Calculations on H$_{\mathrm{i}}$–Cd$_{\mathrm{Ga}}$ in GaN (in its lowest form at each charge) with HSE06 hybrid DFT (remark: not checked against measurements) yield an algebraically smallest eigenvalue of P$_{ij}$, the elastic dipole tensor, in the 0 charge state (positive if the crystal expands) of 10.9 eV, an intermediate eigenvalue of the elastic dipole tensor in charge state 0 (positive for lattice expansion) of 15.1 eV and an elastic dipole tensor, max. principal value (q = 0, > 0 for expansion) of 15.3 eV.

Calculations on Mg$_{\mathrm{Ga}}$–Cl$_{\mathrm{O}}$ in β-Ga$_2$O$_3$ (in its lowest form at each charge) with DD-r²SCAN (remark: the supercell may bias an open shell's anisotropy; not checked against measurements) yield a minimum principal component of the elastic dipole tensor, charge state +1, Fermi level at the valence band maximum (positive for expansion) of 13.5 eV, a median eigenvalue of P$_{ij}$ for q = +1 and E$_F$ = E$_v$ (positive = lattice expansion) of 16.0 eV and a P$_{max}$(q = +1, E$_F$ = E$_{VBM}$), largest eigenvalue of the elastic dipole tensor (positive = expansion) of 21.8 eV.

With HSE06 hybrid DFT, we obtain for Ba on Hf's site next to interstitial H in monoclinic HfO2 in P21/c (in its lowest form at each charge) (remark: not checked against measurements) a minimum principal component of the elastic dipole tensor, charge state -1, Fermi level at the valence band maximum (positive for expansion) of 19.8 eV, a median eigenvalue of P$_{ij}$ for q = -1 and E$_F$ = E$_v$ (positive = lattice expansion) of 31.1 eV and a P$_{max}$(q = -1, E$_F$ = E$_{VBM}$), largest eigenvalue of the elastic dipole tensor (positive = expansion) of 35.7 eV.

Calculations on vanadium incorporated on the Si sublattice complexed with F incorporated on the C sublattice in 4H-CSi in P6$_3$mc (in its lowest form at each charge) with HSE06 hybrid DFT (remark: not checked against measurements) yield a minimum principal component of the elastic dipole tensor, charge state -1, Fermi level at the valence band maximum (positive for expansion) of -0.8 eV, a median eigenvalue of P$_{ij}$ for q = -1 and E$_F$ = E$_v$ (positive = lattice expansion) of 6.1 eV and a P$_{max}$(q = -1, E$_F$ = E$_{VBM}$), largest eigenvalue of the elastic dipole tensor (positive = expansion) of 37.0 eV.

With r2SCAN meta-GGA, we obtain for Ca$_{\mathrm{Al}}$–Ca$_{\mathrm{Al}}$ in α-Al$_2$O$_3$ (in its lowest form at each charge) (remark: not checked against measurements) an algebraically smallest eigenvalue of P$_{ij}$, the elastic dipole tensor, in the 0 charge state (positive if the crystal expands) of 29.4 eV, an intermediate eigenvalue of the elastic dipole tensor in charge state 0 (positive for lattice expansion) of 40.1 eV and an elastic dipole tensor, max. principal value (q = 0, > 0 for expansion) of 51.1 eV.

Calculations on Vac$_{\mathrm{Ge}}$–Sn$_{\mathrm{Ge}}$ in argutite (GeO$_2$) (in the lowest form on its migration path) with r2SCAN meta-GGA (remark: a rival form or path lies close; not checked against measurements) yield a minimum principal component of the elastic dipole tensor, charge state -4, Fermi level at the valence band maximum (positive for expansion) of 20.9 eV, a median eigenvalue of P$_{ij}$ for q = -4 and E$_F$ = E$_v$ (positive = lattice expansion) of 26.2 eV and a P$_{max}$(q = -4, E$_F$ = E$_{VBM}$), largest eigenvalue of the elastic dipole tensor (positive = expansion) of 33.0 eV.

Calculations on Si$_{\mathrm{Zr}}$–Ge$_{\mathrm{Zr}}$ in monoclinic O$_2$Zr (in its lowest form at each charge) with DD-r²SCAN (remark: not checked against measurements) yield a minimum principal component of the elastic dipole tensor, charge state -2, Fermi level at the valence band maximum (positive for expansion) of 6.5 eV, a median eigenvalue of P$_{ij}$ for q = -2 and E$_F$ = E$_v$ (positive = lattice expansion) of 19.9 eV and a P$_{max}$(q = -2, E$_F$ = E$_{VBM}$), largest eigenvalue of the elastic dipole tensor (positive = expansion) of 24.9 eV.

Calculations on H$_{\mathrm{i}}$–Ge$_{\mathrm{Si}}$ in alpha-quartz O$_2$Si in P3$_2$21 (in its lowest form at each charge) with DD-r²SCAN (remark: not checked against measurements) yield a minimum principal component of the elastic dipole tensor, charge state -1, Fermi level at the valence band maximum (positive for expansion) of 3.9 eV, a median eigenvalue of P$_{ij}$ for q = -1 and E$_F$ = E$_v$ (positive = lattice expansion) of 7.9 eV and a P$_{max}$(q = -1, E$_F$ = E$_{VBM}$), largest eigenvalue of the elastic dipole tensor (positive = expansion) of 13.2 eV.

Calculations on Vac$_{\mathrm{B}}$–Be$_{\mathrm{B}}$ in c-BN (in the lowest form on its migration path) with HSE06 hybrid DFT (remark: the pair may not be bound; not checked against measurements) yield a minimum principal component of the elastic dipole tensor, charge state -4, Fermi level at the valence band maximum (positive for expansion) of 18.2 eV, a median eigenvalue of P$_{ij}$ for q = -4 and E$_F$ = E$_v$ (positive = lattice expansion) of 18.6 eV and a P$_{max}$(q = -4, E$_F$ = E$_{VBM}$), largest eigenvalue of the elastic dipole tensor (positive = expansion) of 18.8 eV.

With DD-r²SCAN, we obtain for Vac$_{\mathrm{O}}$–Ge$_{\mathrm{Y}}$ in cubic O$_3$Y$_2$ (in its lowest form at each charge) (remark: not checked against measurements) a minimum principal component of the elastic dipole tensor, charge state +1, Fermi level at the valence band maximum (positive for expansion) of -10.4 eV, a median eigenvalue of P$_{ij}$ for q = +1 and E$_F$ = E$_v$ (positive = lattice expansion) of -6.1 eV and a P$_{max}$(q = +1, E$_F$ = E$_{VBM}$), largest eigenvalue of the elastic dipole tensor (positive = expansion) of -3.4 eV.

Calculations on Sc on In's site next to a vacancy of In in bixbyite In2O3 in Ia-3 (in the lowest form on its migration path) with DFT (PBEsol) (remark: a rival form or path lies close; not checked against measurements) yield a minimum principal component of the elastic dipole tensor, charge state -3, Fermi level at the valence band maximum (positive for expansion) of 2.2 eV, a median eigenvalue of P$_{ij}$ for q = -3 and E$_F$ = E$_v$ (positive = lattice expansion) of 3.8 eV and a P$_{max}$(q = -3, E$_F$ = E$_{VBM}$), largest eigenvalue of the elastic dipole tensor (positive = expansion) of 8.4 eV.

Calculations on Sn$_{\mathrm{Ga}}$–N$_{\mathrm{As}}$ in AsGa (in its lowest form at each charge) with DD-r²SCAN (remark: the pair may not be bound) yield a minimum principal component of the elastic dipole tensor, charge state +1, Fermi level at the valence band maximum (positive for expansion) of -8.0 eV, a median eigenvalue of P$_{ij}$ for q = +1 and E$_F$ = E$_v$ (positive = lattice expansion) of -8.0 eV and a P$_{max}$(q = +1, E$_F$ = E$_{VBM}$), largest eigenvalue of the elastic dipole tensor (positive = expansion) of -7.1 eV.

With HSE06 hybrid DFT, we obtain for Zn$_{\mathrm{Al}}$–Hf$_{\mathrm{Al}}$ in AlN (in its lowest form at each charge) (remark: not checked against measurements) a minimum principal component of the elastic dipole tensor, charge state +1, Fermi level at the valence band maximum (positive for expansion) of 14.7 eV, a median eigenvalue of P$_{ij}$ for q = +1 and E$_F$ = E$_v$ (positive = lattice expansion) of 16.2 eV and a P$_{max}$(q = +1, E$_F$ = E$_{VBM}$), largest eigenvalue of the elastic dipole tensor (positive = expansion) of 16.3 eV.

With r2SCAN meta-GGA, we obtain for Vac$_{\mathrm{W}}$–Pt$_{\mathrm{W}}$ in W (in the lowest form on its migration path) (remark: the same calculation in PBEsol missed its lab check) a lowest principal value of the force dipole tensor (positive when it dilates the crystal) of -15.6 eV, an intermediate eigenvalue of the elastic dipole tensor (positive for lattice expansion) of -12.3 eV and a largest principal value of the elastic dipole tensor (positive for lattice expansion) of -12.3 eV.

Calculations on Si$_{\mathrm{Hf}}$–B$_{\mathrm{Si}}$ in zircon-type HfO$_4$Si (in its lowest form at each charge) with r2SCAN meta-GGA (remark: the pair may not be bound; not checked against measurements) yield a minimum principal component of the elastic dipole tensor, charge state -3, Fermi level at the valence band maximum (positive for expansion) of 4.9 eV, a median eigenvalue of P$_{ij}$ for q = -3 and E$_F$ = E$_v$ (positive = lattice expansion) of 10.2 eV and a P$_{max}$(q = -3, E$_F$ = E$_{VBM}$), largest eigenvalue of the elastic dipole tensor (positive = expansion) of 11.5 eV.